ordered Ba0.25Sr0.75Mg in Im-3m, #229 | PBEsol | calculated band-gap energy 0.00 eV
MgPb2Se3 in P-3m1 | vdW-DF-C09 | formation energy -0.83 eV atom⁻¹
2H-TaS2 in P6_3/mmc, #194, (0001) in-plane biaxial strain of +1.5% | MS1 | average DOS within approximately ±0.2 eV of the Fermi level 0.804 states/eV per atom
Ca2TeF2 in I4/mmm, #139 | MS2 (remark: doubtful: it includes the strain energy of another functional's geometry) | formation energy -3.05 eV atom⁻¹
Ru2NiAl3 in P4/mmm, #123 | r²SCAN+rVV10 | volume per atom 12.7 Å3/atom
BaMgAg2In in I-4m2, #119 | SCAN | average DOS within approximately ±0.2 eV of the Fermi level 0.564 states/eV per atom
TaNbP2O10 in Amm2, #38 | HISS | polycrystalline transverse sound velocity 3.288 km/s | ΘD (elastic) 465.1 K
NiSnO3 in R-3, -2.25% uniaxial strain along [11-20] | vdW-DF2 | calculated band-gap energy 0.34 eV